First-principles data

InGaZnO$_4$ in the amorphous phase, Zn atom (bonded to 4 O; 3.81 Å from the defect) at an O vacancy (charge 0; the missing O was bonded to 3 In; nearest metals In at 1.7 Å, In at 1.8 Å, In at 2.1 Å, Zn at 3.1 Å and In at 3.2 Å)
functional: r²SCAN
remark: such values missed their lab check; a learned potential made the glass
C_Q(⁶⁷Zn): 22.1 MHz
η (EFG): 0.70